Cd₂Mg₂SeTe₃ [Pmm2, #25], neutral Cd-site vacancy (next to 2 Se and 2 Te), 32-atom supercell / DD-r2SCANH / calculated largest E_g near the Fermi energy: 2.378 eV / calculated HOMO-LUMO gap: 2.378 eV / total magnetic moment per cell: 0.000 Bohr magnetons / highest spin magnetic moment among all atomic sites: 0.000 Bohr magnetons
SnMgPAs [I2₁2₁2₁, #24], Bi on the Sn site, 1 out of 8 / HSE06 / calculated largest E_g near the Fermi energy: 0.604 eV / calculated HOMO-LUMO gap: 0.000 eV
AlGa₅N₅P [Cm, #8] / r2SCAN+SOC / calculated largest E_g near the Fermi energy: 0.214 eV / calculated HOMO-LUMO gap: 0.214 eV
ZrS₂Br₂, 2D sheet / HSE06 / calculated largest E_g near the Fermi energy: 2.517 eV / calculated HOMO-LUMO gap: 2.517 eV
Zn₂CdS₃ [Imm2, #44], neutral S-site vacancy (next to 1 Cd and 3 Zn), 30-atom supercell / HSE06 / calculated largest E_g near the Fermi energy: 2.706 eV / calculated HOMO-LUMO gap: 2.706 eV
Rb₃PoH [R3̄m, #166], neutral H-site vacancy, 35-atom supercell / HSE06 / calculated largest E_g near the Fermi energy: 1.659 eV / calculated HOMO-LUMO gap: 0.644 eV / total magnetic moment per cell: 1 Bohr magnetons / highest spin magnetic moment among all atomic sites: 0.020 Bohr magnetons
GeAs2Te4 [R-3m], B substituting for Ge, 1 in 4 / rMS-RPBEl / calculated largest E_g near the Fermi energy: 0.214 eV / calculated HOMO-LUMO gap: 0.000 eV
InMnGaF6 [P312] / r2SCAN / calculated largest E_g near the Fermi energy: 3.086 eV / calculated HOMO-LUMO gap: 3.086 eV
Al₂Ga₅As₇ [I4̄m2, #119], neutral As-site vacancy (site 1 of 4), 28-atom supercell / HSE06 / calculated largest E_g near the Fermi energy: 0.394 eV / calculated HOMO-LUMO gap: 0.000 eV
LuNaCs₂At₆ [Fm3̄m, #225] / HSE06 / calculated largest E_g near the Fermi energy: 3.361 eV / calculated HOMO-LUMO gap: 3.361 eV
Al₅Ga₂N₇ [Imm2, #44], As on the N site (site 1 of 4), x_As = 7.14% / MS2 / calculated largest E_g near the Fermi energy: 1.681 eV / calculated HOMO-LUMO gap: 1.681 eV
Zn₂CdSe₃ [I4̄m2, #119], neutral Zn-site vacancy, 30-atom supercell / optB86b-vdW / calculated largest E_g near the Fermi energy: 0.971 eV / calculated HOMO-LUMO gap: 0.000 eV
TiZr₂Pb₃O₉ [Amm2, #38], Sb on the Zr site, 1 out of 4 / HSE06 / calculated largest E_g near the Fermi energy: 2.895 eV / calculated HOMO-LUMO gap: 0.000 eV
aluminum niobate [C2/c, #15], neutral H interstitial, 24-atom supercell / HSE06 / calculated largest E_g near the Fermi energy: 2.890 eV / calculated HOMO-LUMO gap: 1.222 eV / total magnetic moment per cell: 1 Bohr magnetons
HfBr₂I₂ [P2/c, #13] / HSE06+D3(BJ) / calculated largest E_g near the Fermi energy: 3.275 eV / calculated HOMO-LUMO gap: 3.275 eV
AlGa₂Sb₃ [Cmc2₁, #36], P on the Sb site (next to 2 Al and 2 Ga), 1 out of 24 / HSE12 / calculated largest E_g near the Fermi energy: 1.204 eV / calculated HOMO-LUMO gap: 1.204 eV